With r2SCAN+U, we obtain for CoNbO4 (C2/m) (at 600 K) a median mean free path of heat carriers of 40 nm, a median vg of heat-carrying phonons of 3.8 km s⁻¹ and a median phonon lifetime (heat-carrying modes) of 8.3 ps.
Calculations on Ba4TiRu3O12 (R-3m) with r²SCAN yield an energy above the convex hull of 3 meV atom⁻¹, a cohesive energy (E_coh) of 5.69 eV/atom and a density of 6.71 g/cm³.
With r2SCAN + spin-orbit coupling, we obtain for electrons in Ca2PdF6 (Cmce) (remark: The electrons are so heavy that they may hop rather than move in bands, which the calculation assumes) a Seebeck coefficient S at T = 600 K and doping concentration 1e+18 cm⁻³ of -836 uV/K, a Seebeck coefficient S at T = 600 K and doping concentration 1e+19 cm⁻³ of -638 uV/K, a Seebeck coefficient S at T = 600 K and doping concentration 1e+20 cm⁻³ of -439 uV/K and a Seebeck coefficient S at T = 600 K and doping concentration 1e+21 cm⁻³ of -236 uV/K.
With r²SCAN, we obtain for Zr3C (R-3m) a ΔSC of 0.50 meV, a relative spread of the superconducting gap of 130 %, a London penetration length of 73 nm, a coherence length in the superconducting state of 83 nm, an electronic heat capacity coefficient renormalised by electron-phonon coupling of 12 mJ/(K² mol of formula units) and a N(EF) for both spins of 0.79 per eV per atom.
With HSE06, we obtain for PdSe6Br2 (P-1) an optical permittivity ε_opt of 6.86, an index of refraction (n) of 2.62, a birefringence magnitude of 0.739, a below-bandgap Fresnel reflectance of 0.200 and a high-frequency polarizability α∞ of 37.9 Å³ per formula unit.
Calculations on Ca2Ga2O5 (Ima2) with r²SCAN yield a highest polar LO phonon frequency of 757 cm^-1.
With r²SCAN, we obtain for BZT (barium zinc tantalate) (at 300 K) a single-grain lattice thermal conductivity κl (a axis, 100 nm grain) of 4.0 W m⁻¹ K⁻¹, an intragrain lattice thermal conductivity along b for a grain size of 100 nm of 4.0 W m⁻¹ K⁻¹ and a lattice thermal conductivity along the c axis within a single 100 nm grain of 3.2 W m⁻¹ K⁻¹.
With HSE06 + spin-orbit coupling, we obtain for electrons in Cs2AgBiCl6 double perovskite (Fm-3m) a Seebeck coefficient S at T = 900 K and doping concentration 1e+18 cm⁻³ of -692 uV/K, a Seebeck coefficient S at T = 900 K and doping concentration 1e+19 cm⁻³ of -493 uV/K, a Seebeck coefficient S at T = 900 K and doping concentration 1e+20 cm⁻³ of -296 uV/K and a Seebeck coefficient S at T = 900 K and doping concentration 1e+21 cm⁻³ of -101 uV/K.
Calculations on MnRuO4 (I41md) (at 300 K) with r2SCAN+U yield a single-grain lattice thermal conductivity κl (a axis, 100 nm grain) of 14 W m⁻¹ K⁻¹, an intragrain lattice thermal conductivity along b for a grain size of 100 nm of 14 W m⁻¹ K⁻¹ and a lattice thermal conductivity along the c axis within a single 100 nm grain of 20 W m⁻¹ K⁻¹.
Calculations on HfVO4 (P2/c) with r2SCAN+U yield an average phonon frequency of the Hf atoms of 152 cm^-1, an average phonon frequency of the V atoms of 329 cm^-1 and an average phonon frequency of the O atoms of 473 cm^-1.
With r²SCAN, we obtain for Ag2ScInS4 (I-4) (at 300 K) a κph of 0.59 W m⁻¹ K⁻¹, an isotopically pure lattice thermal conductivity of 0.59 W m⁻¹ K⁻¹, a κph with boundary scattering for 100 nm grains of 0.48 W m⁻¹ K⁻¹, a lattice thermal diffusivity αL of 0.38 mm²/s, a CV of 1.56 MJ/(m³ K) and a heat-capacity-weighted anharmonic linewidth-to-frequency ratio in percent of 5.0.
Calculations on Li2Sn(OH)6·2H2O (P21/c) (at 300 K) with r2SCAN+rVV10 yield a median mean free path of heat carriers of 38 nm, a median vg of heat-carrying phonons of 2.7 km s⁻¹ and a median phonon lifetime (heat-carrying modes) of 12 ps.
With r2SCAN + spin-orbit coupling, we obtain for Ba5P4 (Cmce) (remark: The undoped crystal's own electrons and holes change the coefficient by 10 μV/K or more up to 10¹⁸ per cm³ at 900 K, and the second set's often at heavier doping and lower temperature too. Those values hang on the gap, and on giving electrons and holes the same relaxation time. r2SCAN usually makes a gap too narrow. HSE06 gives these bands a gap of 1.52 eV) an intrinsic carrier concentration ni at T = 600 K of 6.3e+15 per cm³ and an intrinsic carrier concentration ni at T = 900 K of 4.9e+17 per cm³.
Calculations on p-type transport in calcium metatantalate (CaTa2O6) (Pm-3) with r2SCAN + spin-orbit coupling yield a Seebeck coefficient S at T = 900 K and doping concentration 1e+18 cm⁻³ of 864 uV/K, a Seebeck coefficient S at T = 900 K and doping concentration 1e+19 cm⁻³ of 666 uV/K, a Seebeck coefficient S at T = 900 K and doping concentration 1e+20 cm⁻³ of 467 uV/K and a Seebeck coefficient S at T = 900 K and doping concentration 1e+21 cm⁻³ of 270 uV/K.
With r²SCAN, we obtain for YSi3N5 (P212121) (at 300 K) a cubic anharmonic force as a percentage of the harmonic force at classical thermal displacements of 11, a four-phonon scattering as a percentage of all scattering of heat-carrying phonons of 13 and a Wigner coherence term as a percentage of total κL of 13.
With r²SCAN, we obtain for RhSi2O(PO4)3 (P321) a one-dimensional r.m.s. amplitude of vibration of rhodium atoms at 0 K of 0.032 Å, a one-dimensional r.m.s. amplitude of vibration of silicon atoms at 0 K of 0.041 Å, a one-dimensional r.m.s. amplitude of vibration of phosphorus atoms at 0 K of 0.040 Å and a one-dimensional r.m.s. amplitude of vibration of oxygen atoms at 0 K of 0.060 Å.